Q: What does r2SCAN+rVV10 with PBEsol's Born charges and ε∞ give for anatase-phase TiO<sub>2</sub> in which hafnium replaces 1 of the titanium atoms in 8 formula units (stress-free, space group P-42m, the ideal anatase cell's axes a ≤ b, single domain at 0 K and fixed strain) (remark: this method missed its lab check)?
A: The differential permittivity along b averaged over fields from −1 to +1 MV/cm is 67.7, the induced dipole moment per unit volume along b in a 1 MV/cm field is 5.91 μC/cm2 and the energy stored per unit volume in a 1 MV/cm field parallel to b is 2.86 J/cm³.

Task: estimate the PBEsol result for Sn-doped rutile TiO<sub>2</sub> (1 Sn replacing Ti in 8 formula units) ((110) film clamped to the lattice of RuO2, space group Cm, the ideal rutile cell's axes a ≤ b, single domain at 0 K and fixed strain) (remark: the same calculation in r2SCAN+rVV10 missed its lab check; functionals disagree on whether it's polar; seems to include a switch that may be irreversible; the cell is polar, so this may be a frozen ferroelectric's response; undoped rutile TiO2 comes out much too soft).
Answer: through-thickness large-signal dielectric constant κ for a ±1 MV/cm field swing 191, field-induced polarization perpendicular to the film at 1 MV/cm, for the stiffer field polarity 14.23 μC/cm2 and capacitive energy density at 1 MV/cm (E ⊥ film plane, stiffer bias direction) 7.05 J/cm³

Task: estimate the PBEsol result for TiO<sub>2</sub> (anatase, 16 f.u.) with 2 of the Ti sites occupied by Bi and 1 of the O sites vacant (lowest arrangement found, stress-free, space group P-1, the ideal anatase cell's axes a ≤ b, single domain at 0 K and fixed strain) (remark: the same calculation in r2SCAN+rVV10 missed its lab check; the anatase cell is partly reconstructed).
Answer: differential permittivity along b averaged over fields from −1 to +1 MV/cm 48.2, induced dipole moment per unit volume along b in a 1 MV/cm field 4.18 μC/cm2 and energy stored per unit volume in a 1 MV/cm field parallel to b 2.10 J/cm³

Task: estimate the r2SCAN+rVV10 with PBEsol's Born charges and ε∞ result for TiO<sub>2</sub> (anatase, 8 f.u.) with 2 of the Ti sites occupied by Al and 1 of the O sites vacant (lowest arrangement found, (101) film at -2% biaxial strain, space group P-1, the ideal anatase cell's axes, single domain at 0 K and fixed strain) (remark: this method missed its lab check; the anatase cell is partly reconstructed; functionals give different space groups; for one orientation of the dopants).
Answer: through-thickness large-signal dielectric constant κ for a ±1 MV/cm field swing 16.7, P<sub>ind</sub> normal to the film (E = 1 MV/cm) 1.39 μC/cm2 and out-of-plane energy storage density at 1 MV/cm 0.70 J/cm³

Task: estimate the PBEsol result for the perovskite polymorph of BaZrO<sub>3</sub> ((111) film at +2% biaxial strain, space group R-3c, pseudocubic axes a ≤ b ≤ c, single domain at 0 K and fixed strain) (remark: not checked against measurements).
Answer: through-thickness large-signal dielectric constant κ for a ±1 MV/cm field swing 61.9, P<sub>ind</sub> normal to the film (E = 1 MV/cm) 5.39 μC/cm2 and out-of-plane energy storage density at 1 MV/cm 2.68 J/cm³

Q: What does LDA give for the rutile phase of TiO<sub>2</sub> ((110) film strained 50% of the way to the lattice of RuO2, space group Cmm2, the ideal rutile cell's axes a ≤ b, single domain at 0 K and fixed strain) (remark: the same calculation in r2SCAN+rVV10 missed its lab check; functionals disagree on how polar it is; the cell is polar, so this may be a frozen ferroelectric's response; undoped rutile TiO2 comes out much too soft)?
A: The through-thickness large-signal dielectric constant κ for a ±1 MV/cm field swing is 244, the P<sub>ind</sub> normal to the film (E = 1 MV/cm) is 21.55 μC/cm2 and the out-of-plane energy storage density at 1 MV/cm is 8.18 J/cm³.

Task: estimate the r2SCAN+rVV10 with PBEsol's Born charges and ε∞ result for the rutile phase of TiO<sub>2</sub> ((101) film at +2% biaxial strain, space group P1, the ideal rutile cell's axes, single domain at 0 K and fixed strain) (remark: this method missed its lab check; its symmetry isn't settled; undoped rutile TiO2 comes out much too soft).
Answer: through-thickness large-signal dielectric constant κ for a ±1 MV/cm field swing 342, field-induced polarization perpendicular to the film at 1 MV/cm, for the stiffer field polarity 30.05 μC/cm2 and capacitive energy density at 1 MV/cm (E ⊥ film plane, stiffer bias direction) 15.79 J/cm³

Q: What does r2SCAN+rVV10 with PBEsol's Born charges and ε∞ give for a (111) superlattice of perovskite SrTiO3 and CaTiO3 (1 and 3 cation planes in turn, stress-free, space group P21, pseudocubic axes a ≤ b ≤ c, single domain at 0 K and fixed strain) (remark: this method missed its lab check; functionals disagree on how polar it is; the cell is polar, so this may be a frozen ferroelectric's response; omits the quantum motion that keeps real SrTiO3 non-polar)?
A: The effective dielectric permittivity across the layers for a field swing of ±1 MV/cm is 236, the electric-field-induced polarisation along the stacking direction at 1 MV/cm is 20.80 μC/cm2 and the capacitive energy density with an electric field of 1 MV/cm across the layers is 7.83 J/cm³.

Q: What does r2SCAN+rVV10 with PBEsol's Born charges and ε∞ give for MgO:Be (rock salt, 1 Be_Mg in 16 f.u.) ((001) film at +1% biaxial strain, space group Cm, pseudocubic axes a ≤ b, single domain at 0 K and fixed strain) (remark: not checked against measurements; r2SCAN+rVV10 misses the rise in permittivity seen in real (Be,Mg)O films)?
A: The through-thickness large-signal dielectric constant κ for a ±1 MV/cm field swing is 9.13, the P<sub>ind</sub> normal to the film (E = 1 MV/cm) is 0.72 μC/cm2 and the out-of-plane energy storage density at 1 MV/cm is 0.36 J/cm³.

Q: What does PBEsol give for perovskite CaTiO3 with 5 Zr for Ti in 8 formula units (one quasi-random cell, stress-free, space group P1, pseudocubic axes a ≤ b ≤ c, single domain at 0 K and fixed strain) (remark: not checked against measurements; the cell is polar, so this may be a frozen ferroelectric's response; r2SCAN+rVV10 overestimates undoped CaTiO3's permittivity)?
A: The differential permittivity along b averaged over fields from −1 to +1 MV/cm is 56.1, the ΔP<sub>b</sub> at 1 MV/cm (stiffer polarity) is 4.82 μC/cm2, the energy storage density at 1 MV/cm along b, in the stiffer direction is 2.39 J/cm³, the induced dipole moment per unit volume at 1 MV/cm along the dielectrically softer sense of b is 4.94 μC/cm2 and the energy storage density at 1 MV/cm along b, in the softer direction is 2.46 J/cm³.

Q: What does r2SCAN+rVV10 with PBEsol's Born charges and ε∞ give for anatase TiO2 with 1 Be for Ti and 2 Ta for Ti in 8 formula units (lowest arrangement found, stress-free, space group P1, the ideal anatase cell's axes a ≤ b, single domain at 0 K and fixed strain) (remark: this method missed its lab check; the cell is polar, so this may be a frozen ferroelectric's response)?
A: The differential permittivity along b averaged over fields from −1 to +1 MV/cm is 48.3, the ΔP<sub>b</sub> at 1 MV/cm (stiffer polarity) is 4.04 μC/cm2, the energy storage density at 1 MV/cm along b, in the stiffer direction is 1.99 J/cm³, the induced dipole moment per unit volume at 1 MV/cm along the dielectrically softer sense of b is 4.33 μC/cm2 and the energy storage density at 1 MV/cm along b, in the softer direction is 2.18 J/cm³.

Task: estimate the r2SCAN+rVV10 with PBEsol's Born charges and ε∞ result for rock-salt MgO with 2 Be for Mg in 16 formula units (one quasi-random cell, (111) film at -2% biaxial strain, space group P1, pseudocubic axes a ≤ b ≤ c, single domain at 0 K and fixed strain) (remark: not checked against measurements; r2SCAN+rVV10 misses the rise in permittivity seen in real (Be,Mg)O films).
Answer: through-thickness large-signal dielectric constant κ for a ±1 MV/cm field swing 9.21, P<sub>ind</sub> normal to the film (E = 1 MV/cm) 0.73 μC/cm2 and out-of-plane energy storage density at 1 MV/cm 0.36 J/cm³

Task: estimate the PBEsol result for Sn-doped rutile TiO<sub>2</sub> (1 Sn replacing Ti in 8 formula units) ((110) film clamped to the lattice of SnO2, space group Cm, the ideal rutile cell's axes a ≤ b, single domain at 0 K and fixed strain) (remark: the same calculation in r2SCAN+rVV10 missed its lab check; the cell is polar, so this may be a frozen ferroelectric's response; undoped rutile TiO2 comes out much too soft).
Answer: through-thickness large-signal dielectric constant κ for a ±1 MV/cm field swing 84.4, P<sub>ind</sub> normal to the film (E = 1 MV/cm) 7.39 μC/cm2 and out-of-plane energy storage density at 1 MV/cm 3.15 J/cm³

Task: estimate the LDA result for Ca-substituted perovskite SrZrO<sub>3</sub> (4 Ca on Sr sites per 8 formula units) (one quasi-random cell, stress-free, space group Pm, pseudocubic axes a ≤ b ≤ c, single domain at 0 K and fixed strain) (remark: not checked against measurements; the perovskite cell's tilts and polarity may come from its cation order; the cell is polar, so this may be a frozen ferroelectric's response).
Answer: ΔD/(ε<sub>0</sub> ΔE) along a between E = ±1 MV/cm 45.3, electric-field-induced polarisation in the a direction at 1 MV/cm 3.93 μC/cm2 and ESD at 1 MV/cm along a 1.96 J/cm³

Task: estimate the LDA result for rutile TiO2 with 2 Al for Ti and 1 O vacancy in 16 formula units (lowest arrangement found, (001) film clamped to the lattice of RuO2, space group Fmm2, the ideal rutile cell's axes a ≤ b, single domain at 0 K and fixed strain) (remark: the same calculation in r2SCAN+rVV10 missed its lab check; the rutile cell can't hold a distortion that may lower it; functionals disagree on whether it's polar; the cell is polar, so this may be a frozen ferroelectric's response; undoped rutile TiO2 comes out much too soft).
Answer: through-thickness large-signal dielectric constant κ for a ±1 MV/cm field swing 181, P<sub>ind</sub> normal to the film (E = 1 MV/cm) 15.96 μC/cm2 and out-of-plane energy storage density at 1 MV/cm 6.85 J/cm³

Task: estimate the LDA result for perovskite CaTiO3 with 1 Ti vacancy and 2 O vacancies in 8 formula units (lowest arrangement found, stress-free, space group P1, pseudocubic axes a ≤ b ≤ c, single domain at 0 K and fixed strain) (remark: the same calculation in r2SCAN+rVV10 missed its lab check; the cell is polar, so this may be a frozen ferroelectric's response; r2SCAN+rVV10 overestimates undoped CaTiO3's permittivity).
Answer: effective k value along c over ±1 MV/cm 56.7, field-induced polarization at 1 MV/cm along c (stiffer field polarity) 4.80 μC/cm2, charged energy density at 1 MV/cm along c, in the less polarisable sense 2.34 J/cm³, ΔP<sub>c</sub> at 1 MV/cm (E ∥ c, softer sense) 5.06 μC/cm2 and c-axis energy storage density (ESD) at 1 MV/cm for the softer polarity 2.49 J/cm³

Q: What does PBEsol give for perovskite SrTiO3 ((110) film at 0% biaxial strain, space group R3c, pseudocubic axes a ≤ b, single domain at 0 K and fixed strain) (remark: the same calculation in r2SCAN+rVV10 missed its lab check; functionals disagree on how polar it is; seems to include a switch that may be irreversible; the cell is polar, so this may be a frozen ferroelectric's response; its symmetry isn't settled; omits the quantum motion that keeps real SrTiO3 non-polar)?
A: The through-thickness large-signal dielectric constant κ for a ±1 MV/cm field swing is 310, the field-induced polarization perpendicular to the film at 1 MV/cm, for the stiffer field polarity is 10.13 μC/cm2 and the capacitive energy density at 1 MV/cm (E ⊥ film plane, stiffer bias direction) is 4.13 J/cm³.

Task: estimate the LDA result for B1 MgO ((001) film at -1% biaxial strain, space group I4/mmm, pseudocubic axes a ≤ b, single domain at 0 K and fixed strain) (remark: not checked against measurements; r2SCAN+rVV10 misses the rise in permittivity seen in real (Be,Mg)O films).
Answer: through-thickness large-signal dielectric constant κ for a ±1 MV/cm field swing 10.4, P<sub>ind</sub> normal to the film (E = 1 MV/cm) 0.83 μC/cm2 and out-of-plane energy storage density at 1 MV/cm 0.41 J/cm³

Task: estimate the r2SCAN+rVV10 with PBEsol's Born charges and ε∞ result for (Al, P) co-doped rutile TiO<sub>2</sub> with 1 Al and 1 P on Ti sites in 8 formula units (lowest arrangement found, stress-free, space group P1, the ideal rutile cell's axes a ≤ b, single domain at 0 K and fixed strain) (remark: this method missed its lab check; the cell is polar, so this may be a frozen ferroelectric's response; undoped rutile TiO2 comes out much too soft).
Answer: effective k value along c over ±1 MV/cm 47.9, field-induced polarization at 1 MV/cm along c (stiffer field polarity) 3.98 μC/cm2, charged energy density at 1 MV/cm along c, in the less polarisable sense 1.96 J/cm³, ΔP<sub>c</sub> at 1 MV/cm (E ∥ c, softer sense) 4.33 μC/cm2 and c-axis energy storage density (ESD) at 1 MV/cm for the softer polarity 2.18 J/cm³

Q: What does LDA give for (Sr, F) co-doped anatase TiO<sub>2</sub> (1 Sr_Ti + 2 F_O in 8 f.u.) (lowest arrangement found, stress-free, space group P-42m, the ideal anatase cell's axes a ≤ b, single domain at 0 K and fixed strain) (remark: the same calculation in r2SCAN+rVV10 missed its lab check)?
A: The differential permittivity along b averaged over fields from −1 to +1 MV/cm is 39.0, the induced dipole moment per unit volume along b in a 1 MV/cm field is 3.36 μC/cm2 and the energy stored per unit volume in a 1 MV/cm field parallel to b is 1.66 J/cm³.

Task: estimate the LDA result for the perovskite polymorph of CaTiO<sub>3</sub> ((110) film at -2% biaxial strain, space group Pnma, pseudocubic axes a ≤ b, single domain at 0 K and fixed strain) (remark: the same calculation in r2SCAN+rVV10 missed its lab check; r2SCAN+rVV10 overestimates undoped CaTiO3's permittivity).
Answer: through-thickness large-signal dielectric constant κ for a ±1 MV/cm field swing 166, P<sub>ind</sub> normal to the film (E = 1 MV/cm) 14.65 μC/cm2 and out-of-plane energy storage density at 1 MV/cm 6.29 J/cm³

Task: estimate the LDA result for a superlattice built from repeated rutile TiO<sub>2</sub>/SiO<sub>2</sub> (110) bilayers (1 and 3 cation planes in turn, stress-free, space group Pmc21, the ideal rutile cell's axes a ≤ b, single domain at 0 K and fixed strain) (remark: the same calculation in r2SCAN+rVV10 missed its lab check; undoped rutile TiO2 comes out much too soft).
Answer: effective dielectric permittivity across the layers for a field swing of ±1 MV/cm 16.2, electric-field-induced polarisation along the stacking direction at 1 MV/cm 1.34 μC/cm2 and capacitive energy density with an electric field of 1 MV/cm across the layers 0.67 J/cm³

Task: estimate the r2SCAN+rVV10 with PBEsol's Born charges and ε∞ result for anatase TiO2 with 1 Y for Ti and 1 Ta for Ti in 16 formula units (lowest arrangement found, stress-free, space group P1, the ideal anatase cell's axes a ≤ b, single domain at 0 K and fixed strain) (remark: this method missed its lab check; seems to include a switch that may be irreversible; the cell is polar, so this may be a frozen ferroelectric's response).
Answer: differential permittivity along b averaged over fields from −1 to +1 MV/cm 79.8, ΔP<sub>b</sub> at 1 MV/cm (stiffer polarity) 4.86 μC/cm2, energy storage density at 1 MV/cm along b, in the stiffer direction 2.39 J/cm³, induced dipole moment per unit volume at 1 MV/cm along the dielectrically softer sense of b 9.09 μC/cm2 and energy storage density at 1 MV/cm along b, in the softer direction 2.79 J/cm³

Task: estimate the LDA result for the 4-formula-unit perovskite SrTiO<sub>3</sub> cell containing 2 Nb in place of Ti and 1 vacant Sr site (lowest arrangement found, stress-free, space group C2, pseudocubic axes a ≤ b ≤ c, single domain at 0 K and fixed strain) (remark: the same calculation in r2SCAN+rVV10 missed its lab check; the cell is polar, so this may be a frozen ferroelectric's response; omits the quantum motion that keeps real SrTiO3 non-polar).
Answer: ΔD/(ε<sub>0</sub> ΔE) along a between E = ±1 MV/cm 199, electric-field-induced polarisation in the a direction at 1 MV/cm 17.51 μC/cm2 and ESD at 1 MV/cm along a 6.16 J/cm³

Q: What does PBEsol give for a superlattice built from repeated rutile TiO<sub>2</sub>/GeO<sub>2</sub> (101) bilayers (2 and 1 cation planes in turn, stress-free, space group P21/c, the ideal rutile cell's axes, single domain at 0 K and fixed strain) (remark: the same calculation in r2SCAN+rVV10 missed its lab check; undoped rutile TiO2 comes out much too soft)?
A: The effective dielectric permittivity across the layers for a field swing of ±1 MV/cm is 37.5, the electric-field-induced polarisation along the stacking direction at 1 MV/cm is 3.23 μC/cm2 and the capacitive energy density with an electric field of 1 MV/cm across the layers is 1.61 J/cm³.

Task: estimate the r2SCAN+rVV10 with PBEsol's Born charges and ε∞ result for rutile TiO<sub>2</sub> with 2 Ti replaced by Sc and 2 O by F in a supercell of 8 formula units (lowest arrangement found, stress-free, space group P1, the ideal rutile cell's axes a ≤ b, single domain at 0 K and fixed strain) (remark: this method missed its lab check; the cell is polar, so this may be a frozen ferroelectric's response; undoped rutile TiO2 comes out much too soft).
Answer: ΔD/(ε<sub>0</sub> ΔE) along a between E = ±1 MV/cm 74.2, field-induced polarization along a at 1 MV/cm (stiffer sense) 6.14 μC/cm2, energy stored per unit volume at 1 MV/cm along a, in the less easily polarised sense 3.02 J/cm³, P(1 MV/cm) − P(0) along a in the softer sense 6.83 μC/cm2 and energy-storage density W at E = 1 MV/cm (E ∥ a, softer sense) 3.49 J/cm³

Task: estimate the PBEsol result for anatase TiO<sub>2</sub> co-doped with 1 Mg substituting for Ti and 2 interstitial H per 16 formula units (lowest arrangement found, stress-free, space group P1, the ideal anatase cell's axes a ≤ b, single domain at 0 K and fixed strain) (remark: the same calculation in r2SCAN+rVV10 missed its lab check).
Answer: differential permittivity along b averaged over fields from −1 to +1 MV/cm 62.2, ΔP<sub>b</sub> at 1 MV/cm (stiffer polarity) 5.35 μC/cm2, energy storage density at 1 MV/cm along b, in the stiffer direction 2.61 J/cm³, induced dipole moment per unit volume at 1 MV/cm along the dielectrically softer sense of b 5.49 μC/cm2 and energy storage density at 1 MV/cm along b, in the softer direction 2.69 J/cm³

Task: estimate the LDA result for a superlattice built from repeated rutile TiO<sub>2</sub>/ZrO<sub>2</sub> (001) bilayers (3 and 1 cation planes in turn, stress-free, space group Imma, the ideal rutile cell's axes a ≤ b, single domain at 0 K and fixed strain) (remark: the same calculation in r2SCAN+rVV10 missed its lab check; undoped rutile TiO2 comes out much too soft).
Answer: effective dielectric permittivity across the layers for a field swing of ±1 MV/cm 172, electric-field-induced polarisation along the stacking direction at 1 MV/cm 15.13 μC/cm2 and capacitive energy density with an electric field of 1 MV/cm across the layers 7.10 J/cm³

Q: What does LDA give for (Sc, Mo) co-doped anatase TiO<sub>2</sub> (2 Sc_Ti + 1 Mo_Ti in 8 f.u.) (lowest arrangement found, stress-free, space group Cm, the ideal anatase cell's axes a ≤ b, single domain at 0 K and fixed strain) (remark: the same calculation in r2SCAN+rVV10 missed its lab check)?
A: The ΔD/(ε<sub>0</sub> ΔE) along a between E = ±1 MV/cm is 60.9, the electric-field-induced polarisation in the a direction at 1 MV/cm is 5.30 μC/cm2 and the ESD at 1 MV/cm along a is 2.50 J/cm³.

Q: What does PBEsol give for TiO<sub>2</sub>:Al (rutile, 2 Al_Ti + 1 V_O in 16 f.u.) (lowest arrangement found, (100) film at 0% biaxial strain, space group Cm, the ideal rutile cell's axes, single domain at 0 K and fixed strain) (remark: the same calculation in r2SCAN+rVV10 missed its lab check; functionals give different space groups; undoped rutile TiO2 comes out much too soft)?
A: The through-thickness large-signal dielectric constant κ for a ±1 MV/cm field swing is 107, the field-induced polarization perpendicular to the film at 1 MV/cm, for the stiffer field polarity is 9.15 μC/cm2 and the capacitive energy density at 1 MV/cm (E ⊥ film plane, stiffer bias direction) is 4.28 J/cm³.

Q: What does PBEsol give for the 4-formula-unit perovskite SrTiO<sub>3</sub> cell containing 2 In in place of Ti and 1 vacant O site (lowest arrangement found, stress-free, space group Cm, pseudocubic axes a ≤ b ≤ c, single domain at 0 K and fixed strain) (remark: the same calculation in r2SCAN+rVV10 missed its lab check; omits the quantum motion that keeps real SrTiO3 non-polar)?
A: The ΔD/(ε<sub>0</sub> ΔE) along a between E = ±1 MV/cm is 40.0, the electric-field-induced polarisation in the a direction at 1 MV/cm is 3.45 μC/cm2 and the ESD at 1 MV/cm along a is 1.65 J/cm³.

Task: estimate the PBEsol result for MgO:Be (rock salt, 1 Be_Mg in 16 f.u.) ((111) film clamped to the lattice of TiN, space group Cm, pseudocubic axes a ≤ b ≤ c, single domain at 0 K and fixed strain) (remark: not checked against measurements; r2SCAN+rVV10 misses the rise in permittivity seen in real (Be,Mg)O films).
Answer: through-thickness large-signal dielectric constant κ for a ±1 MV/cm field swing 10.4, field-induced polarization perpendicular to the film at 1 MV/cm, for the stiffer field polarity 0.83 μC/cm2 and capacitive energy density at 1 MV/cm (E ⊥ film plane, stiffer bias direction) 0.41 J/cm³